Calculated properties

When tetragonal GaAs (I4mm, tetragonal) is calculated with DFT (LDA), the ρλ perpendicular to the c-axis is 8.164 10⁻¹⁶ Ω m² and the c-axis resistivity–mean free path product is 22.42 10⁻¹⁶ Ω m².

We ran MACE-MPA-0 (machine-learned potential) on tetragonal BaScSiF (P4/nmm, tetragonal) (+1.5% biaxial strain in the (100) plane) and found that its lowest Γ-point phonon frequency excluding acoustic modes (imaginary reported as negative) is 56.06 1/cm.

We ran DFT-r2SCAN on tetragonal HfRu2Ga (P4/mmm, tetragonal) and found that its ρλ perpendicular to the c-axis is 12.87 10⁻¹⁶ Ω m² and its c-axis resistivity–mean free path product is 8.867 10⁻¹⁶ Ω m².

When hexagonal TiWGe (P-62m, hexagonal) is calculated with HSE03, the calculated electronic band gap is 0.0 eV.

When BaTeSeS (Pmm2) is calculated with DFT-HSE06, the N(E) within ~0.4 eV of EF is 0.099 states/eV per atom.

When Cd2Zn4SOTe4 (C2) is calculated with DFT-r2SCAN, the formation energy per atom is -0.6 eV per atom.

We ran DFT-HSE06 on tetragonal MnFe2Co3 (P4/mmm, tetragonal) (+1.2% biaxial strain in the (110) plane) and found that its net magnetization is 2.4 μ_B/atom.

When MgTlSb (P4/nmm) is calculated with DFT-r2SCAN, the hole conductivity effective mass (directional harmonic mean) is 0.252 m_e.

We ran DFT-PBEsol on cubic ScZnIn (F-43m, cubic) and found that its Debye temperature from elastic wave velocities is 330.9 K.

When monoclinic MgCd2Ge3As6 (C2, monoclinic) is calculated with MS1, the N(E) within ~0.4 eV of EF is 0.164 states/eV per atom.

When orthorhombic TaZr2TiN4 (Pmm2, orthorhombic) is calculated with rev-vdW-DF2, the cell volume per atom is 11 Å³ per atom.

We ran DFT-PBEsol on tetragonal TaRh2Ru (P4/mmm, tetragonal) and found that its incompressibility is 298 GPa.